First-principles data

Formula & Symmetry & Case & Method & Surface formation energy [J/m2] \\
\hline
Ti$_{3}$Os$_{5}$Ge$_{2}$ & P4/mbm & (100) facet & r2SCAN meta-GGA & 1.52 \\